{"formula": "BaPtTeO6", "sg": "P312", "xc": "DFT-r2SCAN", "electron effective mass [mₑ]": 1.45}
{"formula": "In2TeSe", "sg": "P6_3mc", "case": "2D sheet, 1 layer", "xc": "rev-vdW-DF2", "electron effective mass [mₑ]": 0.17}
{"formula": "Ca4SnGeTe6", "sg": "C2/m", "xc": "WC", "remark": "doubtful", "electron effective mass [mₑ]": 0.13}
{"formula": "MgAl2Se4", "sg": "R-3m", "xc": "HLE17", "electron effective mass [mₑ]": 0.24}
{"formula": "Cd4ZnSe4Te", "sg": "C2", "xc": "DFT-PBEsol", "electron effective mass [mₑ]": 0.05}
{"formula": "K2SBr5Cl", "sg": "I4mm", "xc": "PBEsol+D3(BJ)", "electron effective mass [mₑ]": 0.25}
{"formula": "Pb5SSe4", "sg": "I4/m", "xc": "DFT-r2SCAN", "electron effective mass [mₑ]": 0.15}
{"formula": "HfTeHI", "sg": "R3m", "case": "2D sheet, 1 layer", "xc": "SCAN", "electron effective mass [mₑ]": 1.16}
{"formula": "Cs2As2P", "sg": "Fmmm", "xc": "DFT-r2SCAN", "electron effective mass [mₑ]": 0.58}
{"formula": "AlGa5Si6P6", "sg": "Cm", "xc": "DFT (LDA)", "remark": "doubtful", "electron effective mass [mₑ]": 0.32}
{"formula": "Au2AlGaGe2Se8", "sg": "C2", "xc": "DFT-PBEsol", "electron effective mass [mₑ]": 0.09}
{"formula": "KSnH", "sg": "P21/m", "xc": "HLE16", "electron effective mass [mₑ]": 0.23}
{"formula": "SnSO5", "sg": "C2/c", "xc": "DFT-PBEsol", "electron effective mass [mₑ]": 0.64}
{"formula": "CdZn4S2Se3", "sg": "Imm2", "xc": "DFT-PBEsol", "electron effective mass [mₑ]": 0.11}
{"formula": "GaAl4PSb4", "sg": "Imm2", "xc": "HISS", "electron effective mass [mₑ]": 0.20}
{"formula": "Bi2SSe2", "sg": "R3m", "xc": "r2SCAN+rVV10", "electron effective mass [mₑ]": 0.19}